Computed values

At the GGA-PBEsol level, Au3 Pt1 [P4/mmm, no. 123] (lattice fixed to that of NiAu$_{3}$) shows an electronic density of states near the Fermi level (within about 0.2 eV) of 0.335 states/eV per atom and an average Fermi velocity of 9.259 10⁵ m/s.